First-principles data

one adsorbed Ir atom at an A-type step (square microfacet) of Ir(111) with an alternating Ir–Bi step edge / r2SCAN+rVV10 (remark: this method missed its lab check on metal adatoms; the adatom is metastable, as it's lower once it enters or rearranges the surface; the added element's arrangement is assumed) / Ead at the lower side of the step edge (isolated-atom reference, negative = stable): -6.572 eV
one adsorbed Rh atom at an A-type step (square microfacet) of Rh(111) with an alternating Rh–Ru step edge / RPBE (remark: the same calculation in r2SCAN+rVV10 missed its lab check on metal adatoms; the slab's magnetism may be an artefact; the added element's arrangement is assumed) / Ead at the lower side of the step edge (isolated-atom reference, negative = stable): -4.861 eV
single Cu adatom at a B-type step on Cu(111) with Sn in every other edge site / r2SCAN+rVV10 (remark: this method missed its lab check on metal adatoms; the adatom is metastable, as it's lower once it enters or rearranges the surface; the added element's arrangement is assumed) / Ead at the lower side of the step edge (isolated-atom reference, negative = stable): -3.731 eV
single Ta adatom at a close-packed step on vicinal Mo(110) / RPBE (remark: the same calculation in r2SCAN+rVV10 missed its lab check on metal adatoms) / Ead at the lower side of the step edge (isolated-atom reference, negative = stable): -7.151 eV
individual Ru adatom at the Pt(111) B-step with triangular microfacets / DFT-PBEsol (remark: the same calculation in r2SCAN+rVV10 missed its lab check on metal adatoms) / Ead at the lower side of the step edge (isolated-atom reference, negative = stable): -6.164 eV
Ru adatom on Ru(0001) at a B step with a triangular microfacet and Sb at every third edge site / r2SCAN+rVV10 (remark: this method missed its lab check on metal adatoms; the adatom is metastable, as it's lower once it enters or rearranges the surface; the program warned about an electronic state; functionals disagree on its spin; the slab's magnetism may be an artefact; the added element's arrangement is assumed) / Ead at the lower side of the step edge (isolated-atom reference, negative = stable): -5.798 eV
isolated Ta adatom at the A-type step (square microfacet) of Co(0001) / r2SCAN+rVV10 (remark: this method missed its lab check on metal adatoms) / Ead at the lower side of the step edge (isolated-atom reference, negative = stable): -7.300 eV
single Au adatom at an A-type step on Au(111) / DFT-PBEsol (remark: the same calculation in r2SCAN+rVV10 missed its lab check on metal adatoms) / Ead at the lower side of the step edge (isolated-atom reference, negative = stable): -3.525 eV
single Ni adatom at an A-type step on Ni(111) / RPBE (remark: the same calculation in r2SCAN+rVV10 missed its lab check on metal adatoms) / Ead at the lower side of the step edge (isolated-atom reference, negative = stable): -3.874 eV
a single Al adatom at a close-packed step of Al(100) / r2SCAN+rVV10 (remark: this method missed its lab check on metal adatoms) / Ead at the lower side of the step edge (isolated-atom reference, negative = stable): -3.482 eV